DFT results

vanadium niobium tantalum oxide (VNb₂TaO₈) in Pm, No. 6
functional: MACE-MPA-0 (machine-learned potential)
VRH shear modulus G: 61.58 GPa
Young's modulus (Voigt–Reuss–Hill average): 162.6 GPa
Poisson's ratio (Voigt–Reuss–Hill average): 0.320
speed of sound (longitudinal, polycrystalline): 6.112 km s⁻¹
polycrystalline shear wave velocity: 3.144 km s⁻¹
Debye temperature from elastic constants: 456.4 K

ordered Hf₀.₅Zr₀.₅O₂ in P-4m2, No. 115, +3.38% shear, axes [110] and [001]
functional: AM05
remark: doubtful
directionally averaged hole effective mass (harmonic mean): 1.221 m₀

GeVCSn in P3m1, No. 156
functional: GGA-PBEsol
formation energy: 0.76 eV atom⁻¹

PbGeMoO₆ in P312, No. 149
functional: rVV10
directionally averaged hole effective mass (harmonic mean): 0.640 m₀

PbSb₂Te₄ in R-3m, No. 166, under biaxial strain of +1.5% in the (0001) plane
functional: r²SCAN+rVV10
volume: 33.8 Å^3/atom

zirconium nitride (Zr₃N₂) in R-3c, No. 167, under biaxial strain of -1.5% in the (10-10) plane
functional: r²SCAN
c-axis length: 15.47 angstrom
density ρ: 7.063 g/cm^3
average nearest-neighbor distance: 2.234 angstrom
shortest bond length from Zr to its first coordination sphere: 2.228 angstrom
longest Zr–neighbour distance in the first coordination sphere: 2.307 angstrom

intermetallic CoAg in P3m1, No. 156, under biaxial strain of -0.5% in the (0001) plane
functional: GGA-PBEsol
lattice constant a: 2.668 angstrom
c-axis length: 8.828 angstrom
density ρ: 10.18 g/cm^3
average nearest-neighbor distance: 2.518 angstrom
shortest bond length from Ag to its first coordination sphere: 2.668 angstrom
longest Ag–neighbour distance in the first coordination sphere: 2.936 angstrom

Pb3Si in P-4m2
functional: r²SCAN
volume: 35.7 Å^3/atom